Compound & Space group & Theory & L* & Redness (a*) & CIE b* & C* \\
\hline
Ti2TaGaC2 & P63/mmc & r2SCAN & 77 & 1 & 5 & 5 \\
Al3Mg9Ba & C2/m & r2SCAN & 91 & 0.00 & 0.00 & 0.00 \\
MgLaSiH & P4/nmm & r2SCAN & 77 & 2 & -3 & 3 \\
SnGa2In5 & P-1 & r2SCAN & 94 & -1 & -1 & 1 \\
Ga2CuY2 & P4/mbm & r2SCAN & 75 & 6 & 4 & 7 \\
Y3BiS2 & P-3m1 & r2SCAN & 68 & 14 & 20 & 24 \\
AlTiPt2 & Pmmn & r2SCAN & 76 & 3 & 1 & 3 \\
Ca8Pt2Bi & C2/m & r2SCAN & 75 & 4 & 8 & 9 \\